DFT results

| formula | symmetry | functional | phonon free energy at 50 K [meV per atom] | phonon free energy at 100 K [meV per atom] | phonon free energy at 200 K [meV per atom] | phonon free energy at 298 K [meV per atom] | phonon free energy at 600 K [meV per atom] | phonon free energy at 1000 K [meV per atom] |
|---|---|---|---|---|---|---|---|---|
| ordered Hg₀.₅Cd₀.₅Te | Pnma, no. 62 | r2SCAN+rVV10 | 13 | 1 | -37 | -87 | -284 | -607 |
| In₅As₃S₃ | Pmm2, no. 25 | r2SCAN+rVV10 | 29 | 24 | 1 | -33 | -178 | -430 |
| Na₂CeS₃ | C2/m, no. 12 | DFT (r2SCAN) | 31 | 28 | 10 | -19 | -151 | -385 |
| stannite-type Cu₂MnSnSe₄ | - | DFT (r2SCAN) | 25 | 19 | -4 | -40 | -191 | -451 |
| SrBiCuSe₃ | P2₁/m, no. 11 | r2SCAN+rVV10 | 19 | 13 | -15 | -55 | -220 | -500 |
| Ca₃ScRhO₆ | R-3c, no. 167 | DFT (r2SCAN) | 61 | 60 | 52 | 36 | -51 | -222 |
| CaMnSe₂ | R-3m, no. 166 | DFT (r2SCAN) | 25 | 20 | -2 | -36 | -182 | -437 |
| SrB₂S₄ | P2₁/c, no. 14 | DFT (r2SCAN) | 64 | 62 | 51 | 32 | -62 | -242 |
| YTeF | P4/nmm, no. 129 | r2SCAN+rVV10 | 30 | 26 | 6 | -25 | -162 | -402 |
| Cs₂RbMn₂F₇ | I4/mmm, no. 139 | r2SCAN+U | 33 | 29 | 10 | -20 | -154 | -390 |
| Rb₄La₃CeSe₈ | R-3m, no. 166 | r2SCAN+rVV10 | 19 | 12 | -16 | -56 | -223 | -504 |
| SrPtAs | P6₃/mmc, no. 194 | DFT (r2SCAN) | 20 | 13 | -16 | -55 | -222 | -502 |
| dolomite-type SrSn(BO₃)₂ | R-3, no. 148 | DFT (r2SCAN) | 96 | 95 | 87 | 73 | -1 | -149 |
| HgGeTe | P3m1, no. 156 | r2SCAN+rVV10 | 13 | 3 | -32 | -80 | -269 | -582 |
| SrLaMnTaO₆ | Pc, no. 7 | r2SCAN+U | 56 | 53 | 42 | 22 | -78 | -268 |
| Na₂P₂S₆ | P2₁/m, no. 11 | DFT (r2SCAN) | 45 | 41 | 23 | -5 | -128 | -349 |
| Cr₂TiO₅ | Cmcm, no. 63 | r2SCAN+U | 77 | 77 | 71 | 60 | -10 | -156 |
| Al₁₁O₁₅N | P1, no. 1 | DFT (r2SCAN) | 93 | 93 | 89 | 81 | 25 | -101 |
| AlAsSe₃ | C2/m, no. 12 | r2SCAN+rVV10 | 31 | 25 | 3 | -30 | -172 | -421 |
| LaNiSn2 | Cmcm | DFT (r2SCAN) | 23 | 17 | -8 | -44 | -199 | -465 |
| AgTiTeO₆ | C2/c, no. 15 | DFT (r2SCAN) | 70 | 68 | 59 | 43 | -41 | -207 |
| Ni5(SeO3)4Br2 | P-1 | r2SCAN+U | 62 | 60 | 48 | 29 | -68 | -252 |
| pyrochlore Tm₂Mn₂O₇ | - | r2SCAN+U | 71 | 69 | 61 | 46 | -34 | -197 |
| Ba2SiS4 | Pnma | r2SCAN+rVV10 | 37 | 33 | 12 | -19 | -154 | -391 |